Calculations on Si(CH3)3* on Cu(111) with rev-vdW-DF2 yield a shortest bond from adsorbate Si to surface Cu of 2.62 Å and a C-Si bond length within the adsorbate of 1.90 Å.